DFT results

LAK gives a Ti vacancy in a stack of monoclinic HfO2(001) between TiN(111) electrodes (electrode surface layer at interface 1, site coordination 1 Hf + 3 N + 1 O, 6.3×10¹³/cm²) (remark: one site in one model; the defect moves or rebonds away from this site; only its sign was checked against measurements) a change in n-type Schottky barrier height, ΔSBH_n (positive with rising EWF) of 0.26 eV.